Ti3Fe5 [Im-3m] by PBEsol → mean atomic volume 11.9 A^3/atom
Ge2SnSiO8 [Pm] by revTPSS → theoretical smallest direct gap 1.928 eV
Cs4ZrSnI12 [R-3m] by PBE → mean atomic volume 48.4 A^3/atom
gamma-triphosphorus pentanitride, -3.6% biaxial strain in the (001) plane, other dimensions held by LDA → lowest optical-branch frequency at the BZ center (negative for an imaginary mode) 280.2 1/cm, average electronic part of the relative permittivity 5.360, zero-frequency electronic refractive index (directional average) 2.315
FeCoMnNi [Pmmm] by PET-OMat-S (machine-learned potential) → bulk modulus 114 GPa
Ta3NbC4 [I4/mmm], -0.75% uniaxial strain along [100] by PBEsol → electronic DOS in a window of about ±0.2 eV centered on the Fermi energy 0.315 states/eV per atom, strain-induced change in total energy 1.664 meV atom⁻¹, uniaxial stress (tension positive) -6.030 GPa
YGa2 [P6/mmm] by PBE → electronic DOS in a window of about ±0.2 eV centered on the Fermi energy 0.415 states/eV per atom, ⟨vF⟩ 6.439 10⁵ m/s
GaAl2P3 [P3m1] by PBEsol+D3 → theoretical electronic band gap 1.43 eV
LaYCr2O6 [R3] by PBEsol (remark: doubtful) → average electron effective mass 0.96 m_0
GeSi3O8 [C2] by PBE → harmonic mean of the directional hole effective masses 2.362 m_0
Zn3S2Se [Cm], -0.8% uniaxial strain along [100] by r2SCAN → average electron effective mass 0.18 m_0
w-boron nitride [P6_3mc] by PBEsol → polycrystalline shear modulus in the Voigt-Reuss-Hill approximation 389.2 GPa, E_Hill 874.1 GPa, elastic constant C11 951.6 GPa, elastic constant C12 141.4 GPa, elastic constant C13 61.26 GPa [expt.: BN (cubic, F-43m): shear modulus 405 GPa (polycrystal, 298 K); BN (hexagonal, P63/mmc): Young's modulus 84 GPa (ceramic, hot-pressed, parallel direction)]